DFT results

Task: estimate the r2SCAN+rVV10 result for In3ZnAs3Te [R3m, rhombohedral].
Answer: calculated band gap 0.4 eV

Task: estimate the r2SCAN result for ordered Ge0.5Si0.5O2 [I-4, tetragonal] (temperature: 300).
Answer: lattice thermal conductivity along c at 300 K by the Boltzmann equation in r2SCAN 8.95 W/(m K)

Task: estimate the PBEsol result for BeTi3C3 [P63/mmc, hexagonal].
Answer: formation energy -0.6 eV/atom

Task: estimate the r2SCAN result for Bi6Ba5O18 [P321, trigonal].
Answer: shear modulus 59 GPa and Young's modulus 152 GPa

Q: What does r2SCAN give for Zr5Hf3Ba8O24 [R-3m, rhombohedral]?
A: The static dielectric constant is 47.

Task: estimate the r2SCAN result for potassium trifluoroferrate(II) [Pm-3m, cubic].
Answer: largest atomic moment 3.38 μB, magnetisation 0.00 T and lead of parallel spins over the best other order -79.7 meV per magnetic atom
Measurements on KFeF3 (Pm-3m) find an ordered moment of 4.4 μB (perovskite, for Fe, neutron diffraction).

Task: estimate the HSE06 result for TaAlSrBaO6 [F-43m, cubic].
Answer: magnetic moment 0.0 μB/atom

Q: What does PBEsol+U, on the structure from r2SCAN, of the electrons alone, at long wavelengths give for UKS3 [Pnma, orthorhombic]?
A: The refractive index is 2.961 and the birefringence is 0.032.